Computed values

When the lithium barium silver phosphide LiBa2AgP2 (P-6m2, #187) is calculated with r²SCAN+rVV10, the ab-plane effective electron mass is 0.37 m₀ and the c-axis electron effective mass is 1.6 m₀.